RPBE//rev-vdW-DF2 predicts that H loss from Mo(N(CH3)2)4* to give Mo(CH3NCH2)(N(CH3)2)3* and H* on Mo(110) in the presence of 11.4 Si adatoms per nm² (simulation cell of 1.75 nm² in the surface plane) (remark: it binds differently on the clean surface) has a transition-state energy relative to that on the clean surface, both referenced to the gas phase of 1.33 eV.
r2SCAN+rVV10//rev-vdW-DF2 predicts that CHC(CF3)O* on Rh(111) (remark: the same calculation in rev-vdW-DF2 missed its lab check; the slab's lower magnetic state isn't used) has a formation energy with CH4(g), H2O(g), HF(g) and H2(g) as reference species of 4.80 eV.
DD-RSH-CAM predicts that As_O in wurtzite ZnO (P63mc) has a nearest-neighbor As-O distance (charge state +3) of 1.79 Å, an arsenic displacement from the lattice site in the +3 charge state of 1.34 Å, a nearest-neighbor As-Zn distance (charge state +1) of 2.39 Å, an arsenic displacement from the lattice site in the +1 charge state of 0.20 Å, a nearest-neighbor As-Zn distance (charge state 0) of 2.32 Å and an arsenic displacement from the lattice site in the 0 charge state of 0.12 Å.
B3LYP-D4/C-PCM gives water-induced Si-C bond scission in the Si(OH)2F-CH2SiH3 cluster model of SiC or SiCO in aqueous solution (neat H₂O, associative path, 3 added explicit H₂O) (remark: this method missed its lab check) a Gibbs free energy increase at 25 °C between the two points that define the ωB97M-V barrier of 186.7 kJ mol⁻¹.
scalar-relativistic Hartree-Fock predicts that the Cd + Xe system (two neutral atoms in free space) (different orbitals for different spins, lowest state found) (remark: unlike r2SCAN's) has a twice the total spin projection (2S_z) at 0.6 Å of 4 and a twice the total spin projection (2S_z) at 0.8 Å of 4.
r2SCAN predicts that the coherent twin boundary on (111) in Si (Fd-3m) (with 10×10²⁰ free electrons per cm³) has an excess volume per unit fault area, ΔV/A of -0.012 Å.
LDA gives a 5-layer stack of BN in Ab Bc Cb Ba Ac stacking (bottom-up stacking notation, uppercase anions) (remark: not checked against measurements) a mean on-site electrostatic potential of layer 2 with respect to that of layer 1 (layers labeled from the bottom) of 161.0 mV, a mean on-site electrostatic potential of layer 3 with respect to that of layer 2 (layers labeled from the bottom) of 6.9 mV, a mean on-site electrostatic potential of layer 4 with respect to that of layer 3 (layers labeled from the bottom) of 145.6 mV and a mean on-site electrostatic potential of layer 5 with respect to that of layer 4 (layers labeled from the bottom) of 131.2 mV.
HSE06 (partly with r2SCAN force constants) + T-matrix gives Se_C in cubic diamond (C) (neutral charge state) (remark: not checked against measurements; from a small supercell, whose images affect the defect strongly; rough, as an atom is too loosely held to be harmonic; rough, as it relaxed to another structure than r2SCAN's; that move may be an artifact of one k-point; rough, as its distortion may be an artifact of one k-point) a frequency of resonant phonon scattering of 1.4 THz.